DFT results

PBEsol gives the (001) tetragonal Fe3Co2 surface (#139) (7.0 Å thick film) a density of states within about 0.2 eV of the Fermi level of 1.313 states/eV per atom, a spin polarisation near the Fermi level of -74.22 % and a largest spin moment on one atom of 2.895 μB.